- MoO8V2 (space group Cm): r2SCAN+rVV10 hole mass parallel to the c-axis 1.5 mₑ, hole eff. mass (b direction) 2.8 mₑ, hole effective mass along the a axis 32 mₑ
- AcK3Pr2S6 (space group C2/m): r2SCAN+rVV10 hole effective mass along the a axis 1.1 mₑ, hole eff. mass (b direction) 1.1 mₑ, effective hole mass along the ab-plane normal 3.3 mₑ
- YCdInCl6 (space group P-31c): r2SCAN+rVV10 effective hole mass parallel to the ab plane 1.8 mₑ, hole mass parallel to the c-axis 0.86 mₑ
- Tl2Ge2Se5 (space group C2/c): r2SCAN+rVV10 hole eff. mass (b direction) 0.89 mₑ, hole eff. mass (7° from c) 1.6 mₑ, m_h at 7° to the (100) plane normal 2.0 mₑ
- Pt3Rb2Te4 (space group Fmmm): r2SCAN+rVV10 hole eff. mass (b direction) 0.34 mₑ, hole mass parallel to the c-axis 0.42 mₑ, hole effective mass along the a axis 3.2 mₑ
- GaInNiO4 (space group Imma): r2SCAN+U hole effective mass along the a axis 0.76 mₑ, hole eff. mass (b direction) 8.5 mₑ
- C10H8O4 (space group C2/c): r2SCAN+rVV10 hole effective mass along [10−1] 2.0 mₑ, hole eff. mass (b direction) 9.8 mₑ, hole eff. mass (14° from [101]) 13 mₑ
- ilmenite-type manganese metastannate: r2SCAN+U effective hole mass parallel to the ab plane 6.5 mₑ, hole mass parallel to the c-axis 2.1 mₑ
- Ag2GdO4Tm (space group P-3m1): r2SCAN meta-GGA effective hole mass parallel to the ab plane 2.0 mₑ, hole mass parallel to the c-axis 8.4 mₑ
- NaEuCl4 (space group P2/c): r2SCAN+rVV10 hole effective mass along the a axis 1.3 mₑ, hole mass parallel to the c-axis 6.1 mₑ, hole eff. mass (b direction) 13 mₑ
- Cu2Gd2O2SSe (space group P4mm): r2SCAN meta-GGA effective hole mass parallel to the ab plane 0.72 mₑ, hole mass parallel to the c-axis 3.6 mₑ
- As3Cu4NaO12 (space group C2/c): r2SCAN meta-GGA hole mass parallel to the c-axis 2.1 mₑ, hole effective mass along a* 14 mₑ
- Cl6CsInPb (space group P312): r2SCAN+rVV10 effective hole mass parallel to the ab plane 22 mₑ, hole mass parallel to the c-axis 40 mₑ
- B6Ba7HfO18 (space group R-3): r2SCAN meta-GGA effective hole mass parallel to the ab plane 8.7 mₑ, hole mass parallel to the c-axis 5.3 mₑ
- K3NbO2S2 (space group Fmm2): r2SCAN+rVV10 hole eff. mass (b direction) 0.93 mₑ, hole mass parallel to the c-axis 0.95 mₑ, hole effective mass along the a axis 20 mₑ
- ZnCoCl4 (space group C2221): r2SCAN+U+rVV10 hole effective mass along the a axis 4.8 mₑ, hole eff. mass (b direction) 5.8 mₑ, hole mass parallel to the c-axis 9.4 mₑ